Calculated properties

[PW91] fluorite-type Al2Cu in Fm-3m: density of electronic states g(E) within roughly 0.4 eV on either side of the Fermi level = 0.297 states/eV per atom
[DFT-PBE] WMoN2 in P3m1, neutral W vacancy (site 1 of 2), 32-atom cell: density of electronic states g(E) within roughly 0.4 eV on either side of the Fermi level = 0.372 states/eV per atom
[DFT-PBE] RuO2 (ruthenium(IV) oxide) in P42/mnm, arsenic replacing oxygen, 1 in 16: density of electronic states g(E) within roughly 0.4 eV on either side of the Fermi level = 0.647 states/eV per atom
[DFT-PBEsol] beta-molybdenum digermanide: density of electronic states g(E) within roughly 0.4 eV on either side of the Fermi level = 0.274 states/eV per atom
[DFT (LDA)] NiPt4Si5 in P3m1: density of electronic states g(E) within roughly 0.4 eV on either side of the Fermi level = 0.384 states/eV per atom
[DFT-PBE] NbYBe2Si2 in P-3m1, neutral silicon on the niobium site, under +2% of biaxial strain in the (0001) plane (on the ordered crystal's own axes), 24-atom cell: density of electronic states g(E) within roughly 0.4 eV on either side of the Fermi level = 0.317 states/eV per atom
[DFT-PBEsol] Ni3Tc in Pm-3m: density of electronic states g(E) within roughly 0.4 eV on either side of the Fermi level = 1.585 states/eV per atom, degree of spin polarisation around E_F = 1.78 %, Voigt–Reuss–Hill shear modulus = 89.98 GPa, Hill-averaged Young's modulus = 239.6 GPa, highest Gamma-point phonon wavenumber of the calculated cell = 257.3 cm⁻¹, maximum local spin moment = 0.716 μB
[DFT-PBE] Al3NiPtTi in Amm2: density of electronic states g(E) within roughly 0.4 eV on either side of the Fermi level = 0.531 states/eV per atom
[DFT (LDA)] HfSeTe in P3m1: density of electronic states g(E) within roughly 0.4 eV on either side of the Fermi level = 0.221 states/eV per atom
[DFT-PBE] W4Ta3 in R3: density of electronic states g(E) within roughly 0.4 eV on either side of the Fermi level = 0.605 states/eV per atom
[SCAN] InAuSb in Amm2: density of electronic states g(E) within roughly 0.4 eV on either side of the Fermi level = 0.358 states/eV per atom
[DFT (LDA)] TaNbW2Se8 in Pmm2, Bi substituting for Se (site 3 of 4), 1 in 16: density of electronic states g(E) within roughly 0.4 eV on either side of the Fermi level = 0.331 states/eV per atom
[rev-vdW-DF2] 1T-chromium ditelluride: density of electronic states g(E) within roughly 0.4 eV on either side of the Fermi level = 0.521 states/eV per atom, degree of spin polarisation around E_F = 47.85 %, maximum local spin moment = 2.679 μB
[GFN1-xTB (tight binding)] NbSSe in P-6m2, neutral Nb vacancy (next to 6 Se), 24-atom cell: density of electronic states g(E) within roughly 0.4 eV on either side of the Fermi level = 0.973 states/eV per atom
[DFT-PBEsol] HfTiN2 in P4/mmm, Se substituting for N (next to 2 Hf and 4 Ti), 1 in 16: density of electronic states g(E) within roughly 0.4 eV on either side of the Fermi level = 0.379 states/eV per atom
[r2SCAN+rVV10] Mo2WTaS8 in P3m1, neutral tantalum on the molybdenum site (site 1 of 2), 36-atom cell: density of electronic states g(E) within roughly 0.4 eV on either side of the Fermi level = 0.272 states/eV per atom
[DFT (LDA)] rock-salt hafnium mononitride, phosphorus replacing nitrogen, 1 in 16: density of electronic states g(E) within roughly 0.4 eV on either side of the Fermi level = 0.295 states/eV per atom
[DFT-r2SCAN] TaHf3Se7Te in P3m1, niobium replacing tantalum, 1 in 4: density of electronic states g(E) within roughly 0.4 eV on either side of the Fermi level = 0.263 states/eV per atom
[DFT-r2SCAN] MoTiN2 in P3m1, neutral nitrogen vacancy (site 2 of 4), 32-atom cell: density of electronic states g(E) within roughly 0.4 eV on either side of the Fermi level = 0.444 states/eV per atom, degree of spin polarisation around E_F = -5.24 %, net spin magnetization integrated over the cell = 3.401 μB, maximum local spin moment = 0.585 μB
[DFT-PBE] CuAu-I-type MnPt: density of electronic states g(E) within roughly 0.4 eV on either side of the Fermi level = 0.502 states/eV per atom, degree of spin polarisation around E_F = -10.91 %, maximum local spin moment = 3.864 μB, direction-averaged ω_p = 5.848 eV, Drude ħω_p (ab-plane component) = 5.051 eV, ω_p ∥ c = 7.181 eV; vs experiment: ordered moment 4.3 μB (tetragonal, for Mn, 290 K)
[PBE+D3(BJ)] Sn2Cu3Au3 in Amm2, silver replacing gold (site 2 of 2), 8.33% Ag: density of electronic states g(E) within roughly 0.4 eV on either side of the Fermi level = 0.274 states/eV per atom
[DFT-PBEsol] C40 niobium disilicide, arsenic replacing silicon, 16.7% As: density of electronic states g(E) within roughly 0.4 eV on either side of the Fermi level = 0.310 states/eV per atom
[RPBE] Cd13K in Fm-3c, magnesium replacing cadmium (12-fold site), 1 in 26 (remark: doubtful: the k-mesh, or the interpolation on it, may be too coarse): density of electronic states g(E) within roughly 0.4 eV on either side of the Fermi level = 0.220 states/eV per atom
[DFT-PBEsol] Cu3Se2 in Cm, neutral copper on the selenium site, 30-atom cell (remark: doubtful): density of electronic states g(E) within roughly 0.4 eV on either side of the Fermi level = 0.475 states/eV per atom
[DFT-r2SCAN] Sr3Zn4Sb4 in C2/m, neutral Sb vacancy (6-fold site), 33-atom cell: density of electronic states g(E) within roughly 0.4 eV on either side of the Fermi level = 0.213 states/eV per atom
[r2SCAN+rVV10] Al3NiCo2 in P-3m1, neutral cobalt vacancy, 36-atom cell: density of electronic states g(E) within roughly 0.4 eV on either side of the Fermi level = 0.351 states/eV per atom, degree of spin polarisation around E_F = 18.04 %, maximum local spin moment = 0.922 μB
[r2SCAN+D3(BJ)] MoTaS2Se2 in P-6m2: density of electronic states g(E) within roughly 0.4 eV on either side of the Fermi level = 0.416 states/eV per atom
[DFT-PBEsol] NbMoCN in P3m1, neutral C vacancy, 36-atom cell: density of electronic states g(E) within roughly 0.4 eV on either side of the Fermi level = 0.377 states/eV per atom
[PBE+D3(BJ)] MoTaSSe3 in P3m1, neutral selenium on the sulfur site, 24-atom cell: density of electronic states g(E) within roughly 0.4 eV on either side of the Fermi level = 0.359 states/eV per atom
[optB86b-vdW] MoC in P63/mmc, Sb substituting for Mo, 1 in 18: density of electronic states g(E) within roughly 0.4 eV on either side of the Fermi level = 0.339 states/eV per atom
[DFT-PBEsol] In4BAs2Sb3 in Cm, neutral antimony vacancy (next to 4 In), 30-atom cell: density of electronic states g(E) within roughly 0.4 eV on either side of the Fermi level = 0.212 states/eV per atom
[optB88-vdW] Ti6ZrHfN8 in P2/m: density of electronic states g(E) within roughly 0.4 eV on either side of the Fermi level = 0.414 states/eV per atom, alloy formation enthalpy from the R-3m parent compounds ZrTi3N4 and HfTi3N4 = 1.252 meV per atom